With vdW-DF-cx, we obtain for Si substituting for As in rock-salt AlAs (space group Fm-3m) (1 in 27) (remark: doubtful: it includes the strain energy of another functional's geometry) a substitution energy E_sub of 1.2 eV.